Computed values

[r²SCAN+U] Cr3MgO8Zn2 in R-3m: permittivity at 633 nm (ε1) = 4.1, permittivity at 633 nm (ε2) = 0.44